Compound, Symmetry, Case, Functional, Remark, Result
tetragonal CsAgCl3, "I4/mmm, no. 139", "barium substituting for cesium, sublattice concentration 1/6", vdW-DF2, -, electronic DOS in a window of about ±0.4 eV centered on the Fermi energy 0.310 states/eV per atom
trigonal Co3Ni5Cu2, "P3m1, no. 156", "iron substituting for cobalt (site 3 of 3), Fe doping level: 16.7%", HSE12s, doubtful: the cell isn't fully relaxed, electronic DOS in a window of about ±0.4 eV centered on the Fermi energy 0.336 states/eV per atom; degree of spin polarisation around EF -30.44 %; total spin magnetic moment of the cell 23.14 Bohr magnetons; maximum local spin moment 3.419 Bohr magnetons
rhombohedral Mo7Cr, "R-3m, no. 166", -, HSE03, -, electronic DOS in a window of about ±0.4 eV centered on the Fermi energy 0.527 states/eV per atom
La2ScPd4Si3, P-4m2, -, DFT-PBEsol, -, electronic DOS in a window of about ±0.4 eV centered on the Fermi energy 0.648 states/eV per atom
rhombohedral Ta5Nb3C8, "R-3m, no. 166", "hafnium substituting for niobium (site 2 of 2), Hf doping level: 16.7%", r²SCAN+SOC, -, electronic DOS in a window of about ±0.4 eV centered on the Fermi energy 0.314 states/eV per atom
AgSn4Sb5, I4/mmm, -, DFT-HSE06, -, electronic DOS in a window of about ±0.4 eV centered on the Fermi energy 0.416 states/eV per atom
monoclinic CaZnAl, "C2/m, no. 12", "neutral oxygen at an interstitial site, 36-site supercell", vdW-DF2, -, electronic DOS in a window of about ±0.4 eV centered on the Fermi energy 0.486 states/eV per atom
tetragonal Sr3Sn4Sb, "I4/mcm, no. 140", -, DFT-r2SCAN, -, electronic DOS in a window of about ±0.4 eV centered on the Fermi energy 0.475 states/eV per atom
Ge5Si4C, Imm2, "Ga substituting for Si (site 1 of 4), 1 in 20", DFT-PBEsol, -, electronic DOS in a window of about ±0.4 eV centered on the Fermi energy 0.110 states/eV per atom
Pd7InSb2As2, C2/m, "neutral Sb interstitial, 48-atom cell", HISS, -, electronic DOS in a window of about ±0.4 eV centered on the Fermi energy 0.263 states/eV per atom
tetragonal TaRu2RhAl2, "P4mm, no. 99", -, DFT-r2SCAN, -, electronic DOS in a window of about ±0.4 eV centered on the Fermi energy 0.386 states/eV per atom
tetragonal CaIn2Zn4, "I4/mmm, no. 139", -, DFT-r2SCAN, doubtful, electronic DOS in a window of about ±0.4 eV centered on the Fermi energy 0.347 states/eV per atom
triclinic Hf5ZrRuS, "P1, no. 1", -, DFT-PBEsol, -, electronic DOS in a window of about ±0.4 eV centered on the Fermi energy 0.674 states/eV per atom; mixing energy relative to Zr6RuS and Hf6RuS in the P-1 structure 5.907 meV per atom
tetragonal Ti2ZnGa, "P4/mmm, no. 123", "tin substituting for gallium, sublattice concentration 1/8", r²SCAN+SOC, -, electronic DOS in a window of about ±0.4 eV centered on the Fermi energy 0.800 states/eV per atom
tetragonal Y4AuAg3, "P4/mmm, no. 123", "neutral interstitial yttrium, 32-site supercell", DFT-PBEsol, -, electronic DOS in a window of about ±0.4 eV centered on the Fermi energy 0.765 states/eV per atom
rhombohedral Ru2Ni3Cu2, "R-3m, no. 166", -, AM05, -, electronic DOS in a window of about ±0.4 eV centered on the Fermi energy 1.220 states/eV per atom; degree of spin polarisation around EF -35.95 %; maximum local spin moment 0.642 Bohr magnetons
tetragonal Mg2RuPt9, "P4/mmm, no. 123", "silver substituting for platinum (site 3 of 4), sublattice concentration 1/18", HSE12, -, electronic DOS in a window of about ±0.4 eV centered on the Fermi energy 0.467 states/eV per atom
cubic Y12Ni6Sn, "Im-3, no. 204", -, DFT-HSE06, -, electronic DOS in a window of about ±0.4 eV centered on the Fermi energy 0.646 states/eV per atom
cubic Mo6PtGa, "Pm-3, no. 200", "neutral molybdenum-on-gallium antisite defect, 32-site supercell", DFT-r2SCAN, -, electronic DOS in a window of about ±0.4 eV centered on the Fermi energy 0.681 states/eV per atom
Nb5Se4, I4/m, "Ga substituting for Nb (7-fold site), 1 in 15", SCAN+rVV10, -, electronic DOS in a window of about ±0.4 eV centered on the Fermi energy 0.483 states/eV per atom
tetragonal Pd7ZnSb2As2, "I4/mmm, no. 139", -, GAM, -, electronic DOS in a window of about ±0.4 eV centered on the Fermi energy 0.423 states/eV per atom
tetragonal WRu2Ni, "P4/mmm, no. 123", "neutral nitrogen at an interstitial site, 32-site supercell", DFT-HSE06, -, electronic DOS in a window of about ±0.4 eV centered on the Fermi energy 0.442 states/eV per atom
tetragonal La2VRh3As4, "P-4m2, no. 115", -, DFT-PBEsol, -, electronic DOS in a window of about ±0.4 eV centered on the Fermi energy 0.558 states/eV per atom; degree of spin polarisation around EF 15.02 %; maximum local spin moment 1.526 Bohr magnetons
triclinic SrPt2In2, "P-1, no. 2", "lead substituting for indium (4-fold site), sublattice concentration 1/12", SG4, -, electronic DOS in a window of about ±0.4 eV centered on the Fermi energy 0.472 states/eV per atom